{"formula": "CuMgO7P2", "sg": "No. 2", "xc": "r2SCAN", "shear modulus [GPa]": 46.0, "E-modulus [GPa]": 112, "lateral contraction ratio ν": 0.22, "mass density [g/cm3]": 3.50, "K [GPa]": 48.1, "AU": 2.8}
{"formula": "TlSbSe2", "sg": "P21/m", "xc": "r²SCAN+rVV10", "occupation n_6s per Tl atom": 1.8, "centre of gravity of the occupied Tl 6s states with respect to the top of the valence band [eV]": -4.70, "occupation n_6p per Tl atom": 1.1, "occupation n_5s per Sb atom": 1.9, "centre of gravity of the occupied Sb 5s states with respect to the top of the valence band [eV]": -8.52, "occupation n_5p per Sb atom": 2.5}
{"formula": "As4Au3PdSr2", "sg": "No. 115", "xc": "r2SCAN", "optical reflectivity R at 450 nm [%]": 40, "optical reflectivity R at 550 nm [%]": 36, "optical reflectivity R at 633 nm [%]": 46, "optical reflectivity R at 650 nm [%]": 48}
{"formula": "Ba6Bi3As", "sg": "P21/c", "xc": "r²SCAN shifted to the HSE06 gap + SOC", "refractive index n (λ → ∞)": 3.07, "high-frequency dielectric constant": 9.44, "n at 589 nm": 3.27, "zero-frequency electronic birefringence Δn(0)": 0.104, "birefringence at 589 nm": 0.197, "lowest photon energy with direct absorption coefficient α_dir ≥ 1 μm⁻¹ [eV]": 0.95}
{"formula": "Ga3Pt12W", "sg": "No. 123", "xc": "r2SCAN", "occupation n_5d per W atom": 4.7, "centroid of the occupied W 5d PDOS (EF = 0) [eV]": -4.27, "occupation n_5d per Pt atom": 8.9, "centroid of the occupied Pt 5d PDOS (EF = 0) [eV]": -3.73, "occupation n_4s per Ga atom": 1.3, "centroid of the occupied Ga 4s PDOS (EF = 0) [eV]": -7.05}
{"formula": "LaPt2In3", "sg": "P6/mmm", "xc": "r2SCAN", "interband part of Im ε(ω) at a photon energy of 0.5 eV": 42, "interband part of Im ε(ω) at a photon energy of 0.75 eV": 13, "interband part of Im ε(ω) at a photon energy of 1 eV": 16, "interband part of Im ε(ω) at a photon energy of 1.25 eV": 18, "interband part of Im ε(ω) at a photon energy of 1.5 eV": 14, "interband part of Im ε(ω) at a photon energy of 2 eV": 14}
{"formula": "Ag3SnSr2", "sg": "No. 8", "xc": "r2SCAN", "plasma frequency ωp [eV]": 2.62, "r.m.s. Fermi speed [×10⁵ m/s]": 3.84, "ρ·λ [×10⁻¹⁶ Ω m²]": 31.8, "lowest free-carrier plasma energy [eV]": 1.89, "largest intraband plasma frequency [eV]": 3.07, "product of resistivity and electron mean free path along the most favourable axis [×10⁻¹⁶ Ω m²]": 25.6}
{"formula": "As2PtTi2", "sg": "No. 194", "xc": "r2SCAN", "N(EF) [per eV per atom]": 0.34}
{"formula": "FrCmPo2", "sg": "No. 166", "xc": "r²SCAN+rVV10", "CBM effective mass [m_0]": 0.56}
{"formula": "CdFeO12P3Sn", "sg": "No. 161", "xc": "r²SCAN+U", "atomic volume [Å3/atom]": 13.0}
{"formula": "AgBTi", "sg": "No. 164", "xc": "r2SCAN", "interband part of Im ε(ω) at a photon energy of 0.5 eV": 83, "interband part of Im ε(ω) at a photon energy of 0.75 eV": 84, "interband part of Im ε(ω) at a photon energy of 1 eV": 50, "interband part of Im ε(ω) at a photon energy of 1.25 eV": 35, "interband part of Im ε(ω) at a photon energy of 1.5 eV": 26, "interband part of Im ε(ω) at a photon energy of 2 eV": 11}
{"formula": "BaMgSbF7", "sg": "P21/c", "xc": "r2SCAN", "average volume of barium atoms by Bader partitioning [Å^3]": 24.8, "average volume of magnesium atoms by Bader partitioning [Å^3]": 4.6, "average volume of antimony atoms by Bader partitioning [Å^3]": 16.7, "average volume of fluorine atoms by Bader partitioning [Å^3]": 15.1}
{"formula": "AgPd5Pt6", "sg": "No. 71", "xc": "r2SCAN", "formation energy per atom [eV atom⁻¹]": -0.02}
{"formula": "ErLiSe2", "sg": "No. 166", "xc": "r2SCAN", "incompressibility [GPa]": 46}
{"formula": "CSTa2Te", "sg": "No. 156", "xc": "r²SCAN+rVV10", "optical reflectivity R at 450 nm [%]": 33, "optical reflectivity R at 550 nm [%]": 51, "optical reflectivity R at 633 nm [%]": 42, "optical reflectivity R at 650 nm [%]": 43}
{"formula": "Na2MnTi2Se6", "sg": "C2/m", "xc": "r2SCAN", "conduction-band effective mass along b [m_0]": 0.98, "conduction-band effective mass at 4° from the a axis [m_0]": 1.2, "electron mass 4° off the ab-plane normal [m_0]": 6.8}
{"formula": "Pd8Pt2Te", "sg": "No. 12", "xc": "r2SCAN", "main component Vzz of the EFG tensor at Te [×10²¹ V/m²]": 1.53, "asymmetry parameter η of the Te EFG tensor": 0.54}
{"formula": "Na2Nb4O11", "sg": "No. 9", "xc": "r2SCAN", "energy offset between the first and second valence bands [eV]": 0.00}
{"formula": "Au5BaY4", "sg": "No. 123", "xc": "r2SCAN", "interband part of Im ε(ω) at a photon energy of 3 eV": 7.8, "interband part of Im ε(ω) at a photon energy of 5 eV": 6.3}
{"formula": "BiCY3", "sg": "No. 127", "xc": "r2SCAN", "occupation n_4d per Y atom": 2.1, "occupation n_2p per C atom": 3.4, "centroid of the occupied C 2p PDOS (EF = 0) [eV]": -2.64, "occupation n_6s per Bi atom": 1.6, "centroid of the occupied Bi 6s PDOS (EF = 0) [eV]": -11.85, "occupation n_6p per Bi atom": 3.7}
{"formula": "high-temperature cubic ClKO4", "experiment": "ClKO4 (Pnma): band gap = 6.0 eV (approximate value)", "xc": "HSE06", "calculated energy gap [eV]": 7.14}
{"formula": "Mn2Pt8Zn", "sg": "C2/m", "xc": "r2SCAN", "shortest Mn–Pt distance [Å]": 2.69, "shortest Pt–Zn distance [Å]": 2.71, "closest Pt–Pt contact distance [Å]": 2.73}
{"formula": "NpO6Y2", "sg": "No. 136", "xc": "r²SCAN+U", "formation energy per atom [eV atom⁻¹]": -3.54}
{"formula": "Ba2GaMnSe5", "sg": "No. 36", "xc": "r²SCAN+rVV10", "μ_0M_s [T]": 0.19, "spin polarisation P(EF) [%]": 100}